First-principles data

BaSrCrSnO6 [#216], +1.5% biaxial strain parallel to (001) by MS0 => density of states within about 0.2 eV of the Fermi level 0.363 states/eV per atom, spin polarisation near the Fermi level 99.99 %, largest spin moment on one atom 2.065 μB
VSn2PtS8 [P-3m1] by r2SCAN+rVV10 => density 4.933 g/cm³, mean distance to the nearest neighbour 2.477 Å, lattice constant a 3.555 Å, lattice constant c 22.75 Å, mean distance from the S site to its 3 nearest neighbours 2.477 Å
intermetallic RhCu3Al4 [#123] by r²SCAN => density 6.407 g/cm³, mean distance to the nearest neighbour 2.557 Å, lattice constant a 2.996 Å, lattice constant c 11.60 Å, mean distance from the Rh site to its 8 nearest neighbours 2.569 Å
GaIn4P2As3 [R3m] by PET-OMat-S (machine-learned potential) => formation energy -0.24 eV/atom
BaNiTe2O8 [R-3], spins up-up-down by GGA-PBEsol (remark: doubtful) => computed band gap 0.26 eV
LiNbIrAl [F-43m] by vdW-DF-C09 => shear modulus (Hill average) 99.88 GPa, Young's modulus (Hill average) 253.5 GPa, elastic constant C11 265.2 GPa, elastic constant C12 141.7 GPa, elastic constant C44 137.8 GPa, Poisson's ratio (Hill average) 0.269
ordered In0.5Ga0.5Se0.5Te0.5 [#160] by HSE12 => computed band gap 0.50 eV
Cd5Be2S6Se [#160] by PET-OMat-S+D3(BJ) (machine-learned potential) (remark: without LO-TO splitting) => highest zone-center phonon frequency 625 cm-1
intermetallic TiTaCo4Pt2 [#25] by GGA-PBEsol => density of states within about 0.2 eV of the Fermi level 0.733 states/eV per atom, spin polarisation near the Fermi level -46.70 %, largest spin moment on one atom 1.066 μB, magnetocrystalline anisotropy (positive for an easy axis) -0.141 meV/atom, magnetocrystalline anisotropy per volume (positive for an easy axis) -1.775 MJ/m³, orbital moment of the most magnetic element 0.024 μB
ordered Ba0.5Sr0.5Ga [#10], P-1 chemical order, 56% hetero-pairs by LDA (remark: doubtful: it includes the strain energy of another functional's geometry) => energy relative to the Cmcm order -4.106 meV/atom
C6H8F4Hg2N2 [#2] by rVV10 => shear modulus (Hill average) 8.85 GPa, Young's modulus (Hill average) 24.06 GPa, Poisson's ratio (Hill average) 0.359
CZGeS (Cu2ZnGeS4) [#40], -2% biaxial strain parallel to (001) by PET-MAD-S 1.6 (machine-learned potential) => energy relative to the unstrained cell 4.160 meV/atom, mean in-plane stress, positive in tension -1.812 GPa
strontium nickel hydride (SrNiH6) [#166] by r²SCAN => volume 9.4 Å³/atom
nickel disulphide (NiS2) [#186], uniaxial strain ε = -3.6% along [11-20] by r²SCAN => density of states within about 0.2 eV of the Fermi level 0.307 states/eV per atom
lithium lutetium niobium oxide (LiLu2NbO6) [#14], (010) in-plane biaxial strain of +1.6%, no out-of-plane cell relaxation by HSE (remark: doubtful) => hole mass (harmonic mean over directions) 2.704 m_e
ZrPt3Ge4 [Pm] by GGA-PBEsol => density of states within about 0.2 eV of the Fermi level 0.552 states/eV per atom